{"formula": "gaseous GaBr3(C2H4)", "case": "name: tribromo(ethylene)gallium", "xc": "binary-encounter-Bethe (BEB) theory on G0W0 levels//ωB97X-D3(BJ)", "remark": "not checked against measurements", "total ionisation cross section σ_ion for 100 eV electrons [Å²]": 19.7, "total ionisation cross section σ_ion for 200 eV electrons [Å²]": 15.2, "total ionisation cross section σ_ion for 500 eV electrons [Å²]": 8.87, "total ionisation cross section σ_ion for 1000 eV electrons [Å²]": 5.41}
{"formula": "gaseous SiCl3(hfac)", "case": "name: trichloro(hexafluoroacetylacetonato)silane", "xc": "binary-encounter-Bethe (BEB) theory on G0W0 levels//ωB97X-D3(BJ)", "remark": "not checked against measurements", "total ionisation cross section σ_ion for 100 eV electrons [Å²]": 28.9, "total ionisation cross section σ_ion for 200 eV electrons [Å²]": 24.8, "total ionisation cross section σ_ion for 500 eV electrons [Å²]": 15.5, "total ionisation cross section σ_ion for 1000 eV electrons [Å²]": 9.64}
{"formula": "gaseous WOCl4(OH2)", "case": "name: aquatetrachlorooxotungsten", "xc": "binary-encounter-Bethe (BEB) theory on G0W0 levels//ωB97X-D3(BJ)", "remark": "not checked against measurements", "total ionisation cross section σ_ion for 100 eV electrons [Å²]": 21.4, "total ionisation cross section σ_ion for 200 eV electrons [Å²]": 17.0, "total ionisation cross section σ_ion for 500 eV electrons [Å²]": 9.98, "total ionisation cross section σ_ion for 1000 eV electrons [Å²]": 6.05}
{"formula": "gaseous GaH(OH)2", "case": "name: hydridodihydroxogallium", "xc": "binary-encounter-Bethe (BEB) theory on G0W0 levels//ωB97X-D3(BJ)", "remark": "not checked against measurements", "total ionisation cross section σ_ion for 100 eV electrons [Å²]": 7.39, "total ionisation cross section σ_ion for 200 eV electrons [Å²]": 6.45, "total ionisation cross section σ_ion for 500 eV electrons [Å²]": 4.20, "total ionisation cross section σ_ion for 1000 eV electrons [Å²]": 2.70}